- Hg3ZnS2Se2 (space group Pmm2), P substituting for S (next to 4 Hg), 1 in 8: r2SCAN-L (remark: doubtful: it includes the strain energy of another functional's geometry) ΔE_sub 1.44 eV
- CdHg4Se2Te3 (space group I-4m2), (100) surface, 9.0 Å film: HSEsol ionization energy 5.61 eV
- A15 Cr3Rh (space group Pm-3n), Y substituting for Cr, 1 in 24: MACE-MPA-0 (machine-learned potential) (remark: doubtful: the cells may differ in a second way, such as a distortion that only some of them made, so their differences needn't come from the stated change) ΔE_sub 1.36 eV
- rhombohedral AgCl₅Na₄ (space group R3̄m): DFT-PBEsol (remark: without LO-TO splitting) top zone-centre optical mode 247 cm⁻¹
- delafossite CoO₂Pd (space group R3̄m): PBEsol+DMFT long-time d-shell moment in the paramagnet (maximum over sites) 0.090 μ_B, maximum instantaneous local moment of a d shell 1.032 μ_B
- U2Rh2In (space group P4/mbm), (100) surface, 3.8 Å film: DFT-r2SCAN density of states within about 0.2 eV of the Fermi energy 1.045 states/eV per atom, spin polarization near E_F 50.86 %, maximum spin magnetic moment on a single atom 2.398 μ_B
- WN (space group Pm-3m), (110) surface, 3.9 Å film: DFT-HSE06 calculated band gap 0.00 eV
- BaWN3 (space group P1), C substituting for N (site 5 of 6), 1 in 18: DFT-HSE06 (remark: doubtful: it includes the strain energy of another functional's geometry) ΔE_sub 1.21 eV
- Hf2PtSi2 (space group P4/mbm), (100) surface, 12.6 Å film: DFT-HSE06 density of states within about 0.2 eV of the Fermi energy 0.296 states/eV per atom
- trigonal F₆Li₂Si (space group P321): DFT-r2SCAN E_f -3.38 eV atom⁻¹; vs measured: formation enthalpy -704.4 kcal/mol (298 K)
- InBi (space group I4/m), neutral H interstitial, 24-atom cell: GAM density of states within about 0.4 eV of the Fermi energy 0.499 states/eV per atom
- tetragonal AsCaFRu (space group P4/nmm): AM05 (remark: doubtful: it includes the strain energy of another functional's geometry) E_f -1.87 eV atom⁻¹
- tetragonal CuPd₄ (space group I4/mmm): DFT-HSE06 density of states within about 0.2 eV of the Fermi energy 1.029 states/eV per atom
- orthorhombic Au₃In₅Sb (space group Imm2): r2SCAN+D3(BJ) (remark: doubtful: it includes the strain energy of another functional's geometry) E_f -0.24 eV atom⁻¹
- orthorhombic CoPSe (space group Pca2₁), substitutional silicon impurity at the phosphorus site (Si_P), 1 in 8: DFT-r2SCAN calculated width of the largest electronic gap close to E_F 0.920 eV, calculated energy of the lowest unoccupied state relative to the highest occupied state 0.000 eV
- cubic AuMoTi₂(110) (space group Fm3̄m), 6.7 Å film: r2SCAN+SOC (remark: doubtful: it includes the strain energy of another functional's geometry) γ_surf 2.16 J m⁻²